We ran BLYP on the (100) face of Ir-Pd-Zn compound IrPd<sub>2</sub>Zn<sub>5</sub> (I4/mmm) (3.9 Å film) and found that its work function φ is 3.63 eV. We ran HISS on the (10-10) face of potassium lithium antimonide (K<sub>5</sub>LiSb<sub>2</sub>) (R-3m) (8.6 Å film) and found that its work function φ is 2.55 eV. We ran HSE06 on the (110) surface of ScZrRuFe (F-43m) (11.1 Å film) (remark: doubtful) and found that its work function φ is 4.13 eV. When the (010) face of alpha-Nb<sub>2</sub>C (Pnma) (7.7 Å film) is calculated with HSE06, the work function φ is 3.14 eV.